the Mo(110)/wz-Al0.67Sc0.33N(0001)/Mo(110) heterostructure under short-circuit conditions (8 cation planes thick, ordered alloy with zigzag chains of the rarer cation, bcc Mo strained to fit the film, abrupt single-domain model, with 1 N removed and 1 O added for each outermost cation at its top interface, polarized away from the top interface, planes counted from the interface that the polarization points away from) was studied in r2SCAN+rVV10 (remark: not checked against measurements), where its mean cation Bader charge q_Bader in cation plane 7 equals 2.22 e and its mean cation Bader charge q_Bader in cation plane 8 equals 2.04 e.